transition-state theory on rev-vdW-DF2//r2SCAN+rVV10 predicts that the reaction O-H* + ZrCl4 → O-ZrCl3* + HCl at a full inhibitor layer of aniline (bound by aniline + OH* → C6H6N* + H2O; 4.2 per nm²) on a-HfO2 (6.7 OH/nm²) (1.19 nm² cell, gas at 10 Pa) (remark: not checked against measurements; one patch of a glass that a learned potential made; with estimated vibrations) has a log10 of the net rate per site in s⁻¹, ignoring competing reactions (150 °C) of -11.4, a log10 of the net rate per site in s⁻¹, ignoring competing reactions (250 °C) of -9.6 and a log10 of the net rate per site in s⁻¹, ignoring competing reactions (350 °C) of -8.3.
transition-state theory on optB88-vdW//r2SCAN+rVV10 gives H2 adsorbed on TiN(111), with a full layer of O in the places of the next N, and H on one O in three, carrying the product of O-H* + MoOCl4 → O-MoOCl3* + HCl (0.93 nm² cell) (remark: not checked against measurements; the precursor's own reaction is doubtful) a Arrhenius activation energy of molecular desorption (250 °C) of 0.02 eV, a log10 of the rate constant of molecular desorption in s⁻¹ (150 °C) of 12.4, a log10 of the rate constant of molecular desorption in s⁻¹ (250 °C) of 12.5, a log10 of the rate constant of molecular desorption in s⁻¹ (350 °C) of 12.5 and a log10 of the rate constant of molecular desorption in s⁻¹ (450 °C) of 12.5.